At the DFT-PBEsol level, the (100) surface of MoFeAl (I4mm) (5.7 Å film) (remark: doubtful) shows a work function of 4.27 eV.
According to r²SCAN+SOC, a slab cut parallel to the (10-10) plane of CaLi2 (thickness t ≈ 11 Å) has a work function of 2.81 eV.
At the DFT-PBEsol level, a slab cut parallel to the (111) plane of CdZr3 (thickness t ≈ 8 Å) shows a work function of 4.07 eV.
At the DFT-PBE level, a sheet of BiTaSe4 (Cm) (2 layers) shows a work function of 5.57 eV.
According to DFT-PBEsol, the HfN5Ti2V2 (001) surface (No. 71) (15.0-Å-thick slab) has a work function of 3.03 eV.
At the DFT-PBEsol level, the AuCoSi2 (100) surface (No. 31) (10.5-Å-thick slab) shows a work function of 4.65 eV.
At the rev-vdW-DF2 level, the monoclinic OTi (100) surface (14.1-Å-thick slab) shows a work function of 2.88 eV. When OTi (phase not stated) is measured, the work function is 4.7 eV (photoemission spectroscopy).
At the AM05 level, the AlSiY (100) surface (No. 63) (8.0-Å-thick slab) shows a work function of 3.21 eV.
At the DFT (LDA) level, the PPdTe (010) surface (No. 8) (7.3-Å-thick slab) shows a work function of 4.89 eV.
According to DFT-PBE, a slab cut parallel to the (111) plane of MnPt3 (approximately 9 Å thick, with Nb on the outermost Mn sites) has a work function of 5.37 eV.
At the DFT-PBE level, the ordered Ta0.5Nb0.5P (010) surface (No. 8) (5.0-Å-thick slab) shows a work function of 4.60 eV.
According to DFT (r2SCAN), the Cd3Th (0001) surface (No. 194) (9.8-Å-thick slab) has a work function of 3.52 eV.
At the DFT-PBEsol level, the N2TaW (100) surface (No. 31) (7.6-Å-thick slab) shows a work function of 3.85 eV.
According to DFT (LDA), the HfNZr (100) surface (No. 31) (4.9-Å-thick slab) has a work function of 3.12 eV.
At the DFT (r2SCAN) level, the InTe (101) surface (No. 140) (10.8-Å-thick slab) shows a work function of 4.23 eV.
At the RPBE level, the (11-20) surface of TaCu (R-3m) (5.5 Å film) shows a work function of 3.48 eV.